According to PBEsol, the band of the symmetric N-H stretch of NH2 bonded to Hf (2 modes per cell) at the reacting site after the step N-Hf(NH2)(NEtMe)2* + NH3 → N-Hf(NH2)2(NEtMe)* + HNEtMe (earlier: Hf(NEtMe)4 binds at N-H and loses NEtMe as HNEtMe, then NH3 replaces the grafted group's NEtMe with NH2, releasing HNEtMe) on β-Si3N4(0001) with NH2 and NH coverages of 6.0 and 6.0 nm⁻² (1.5 nm² per periodic cell) (remark: such values missed their lab check in r2SCAN+rVV10; the product may have lower forms) has a harmonic wavenumber (intensity-weighted mean) of 3415 cm-1.